gaseous Si(iBu)F3, name: trifluoro(isobutyl)silane by G0W0@ωB97X-D3(BJ)//ωB97X-D3(BJ) (remark: not checked against measurements) -> EB of occupied level 18 (numbered from the HOMO, degenerate levels grouped) 22.8 eV, EB of occupied level 19 (numbered from the HOMO, degenerate levels grouped) 26.0 eV, EB of occupied level 20 (numbered from the HOMO, degenerate levels grouped) 37.5 eV, EB of occupied level 21 (numbered from the HOMO, degenerate levels grouped) 38.3 eV